DFT results

r2SCAN+rVV10 run on pristine TiN(100), reaction [C7H5O2]* + Ru(tmm)(CO)3 → [C7H5O2]Ru(tmm)(CO)2* + CO (Ru(tmm)(CO)3 = tricarbonyl(trimethylenemethane)ruthenium) at a full inhibitor layer of benzoic acid (bound by PhCOOH → C7H5O2* + ½ H2; 5.6 per nm²), A = 1.78 nm² per cell (remark: not checked against measurements; a structure isn't fully relaxed; from a constrained structure, not a true saddle; its electronic state is in doubt; other bonds change too) finished: transition-state energy relative to the separated reactants = 15.39 eV, energy barrier with respect to the adsorbed state = 15.82 eV
HSE06-D3(BJ)//r2SCAN+rVV10 run on amorphous HfO2 with 6.7 OH per nm², reaction O-H* + HfCl4 → O-HfCl3* + HCl at a full inhibitor layer of FC6H4NH2 (bound by FC6H4NH2 + OH* → C6H5NF* + H2O; 3.3 per nm²), 1.19 nm² cell (remark: not checked against measurements; from a constrained structure, not a true saddle; one patch of a glass that a learned potential made; the top may be a constrained point on the way into the layer) finished: transition-state energy relative to the separated reactants = -0.57 eV, E_TS(inhibited) − E_TS(uninhibited), each at its best site = 1.20 eV